r2SCAN meta-GGA run on O-site Cl in amorphous In-Ga mixed oxide ([In]:[Ga] = 3:1), O site, d(O–In) = 2.15, 2.16, 2.17, 2.21 Å in the pristine structure (remark: a learned potential made the glass; not checked against measurements; one site in one model; includes a lasting rearrangement of the glass) finished: ΔE for filling V_O with ½Cl2 (q = 0 → +1, E_F = E_CBM, negative if favorable) = -2.51 eV, ΔE for filling V_O with ½Cl2 (q = +2 → +1, E_F = E_CBM, negative if favorable) = -2.17 eV
HISS run on O-site Cl in amorphous In-Zn mixed oxide ([In]:[Zn] = 1:5), O site, d(O–Zn) = 1.94, 1.94, 2.03, 2.14 Å in the pristine structure (remark: a learned potential made the glass; not checked against measurements; one site in one model; includes a lasting rearrangement of the glass) finished: ΔE for filling V_O with ½Cl2 (q = 0 → +1, E_F = E_CBM, negative if favorable) = -2.91 eV, ΔE for filling V_O with ½Cl2 (q = +2 → +1, E_F = E_CBM, negative if favorable) = -2.51 eV
DD-PBE0 run on Cl on O's site in amorphous In-Ga-Zn oxide (In:Ga:Zn = 1:4:1), at an O site originally bonded to Ga at 1.85 Å, Ga at 1.90 Å, Ga at 2.13 Å, Zn at 2.20 Å (remark: a learned potential made the glass; not checked against measurements; one site in one model) finished: ΔE for filling V_O with ½Cl2 (q = 0 → +1, E_F = E_CBM, negative if favorable) = -0.46 eV, ΔE for filling V_O with ½Cl2 (q = +2 → +1, E_F = E_CBM, negative if favorable) = -1.58 eV
HSE06 hybrid DFT run on N on O's site in amorphous Ga-Zn oxide (Ga:Zn = 5:1), at an O site originally bonded to Ga at 1.84 Å, Ga at 1.88 Å, Ga at 1.90 Å (remark: a learned potential made the glass; not checked against measurements, and a related check on crystals missed; one site in one model) finished: ΔE for filling V_O with ½N2 (q = 0 → -1, E_F = E_CBM, negative if favorable) = -1.13 eV, ΔE for filling V_O with ½N2 (q = +2 → -1, E_F = E_CBM, negative if favorable) = -2.60 eV